Within rev-vdW-DF2, Cp adsorbed on Si-terminated NbSi2(10-12) is found to have a shortest bond from adsorbate C to surface Nb of 2.63 Å, a shortest bond from adsorbate C to surface Si of 1.95 Å and a longest C-C bond length within the adsorbate of 1.50 Å.